{"compound": "Si (silicon)", "system": "V_Si–Bi_Si complex, charge +1, spin 1, about Cs symmetry, nucleus: Si with 4 Si at 2.35 to 2.36 Å, 5.89 Å from the atom with the most spin, mean of 2 alike", "method": "DFT-HSE06", "remark": "the ground state is unsure; the isotropic part lacks core polarization", "²⁹Si isotropic hyperfine coupling constant [MHz]": -5.10, "b(²⁹Si) (A∥ = a + 2b) [MHz]": -0.88}
{"compound": "4H-silicon carbide", "space_group": "P6_3mc", "system": "Se_C, 4H polytype, charge +1, spin 1/2, on the hexagonal site of C, about Cs symmetry, nucleus: Si with 3 C at 1.84 Å and 1 Se at 2.35 Å, with the most spin", "method": "r²SCAN on HSE06 geometries", "remark": "the isotropic part lacks core polarization", "²⁹Si isotropic hyperfine coupling constant [MHz]": -75.0, "b(²⁹Si) (A∥ = a + 2b) [MHz]": -32.9}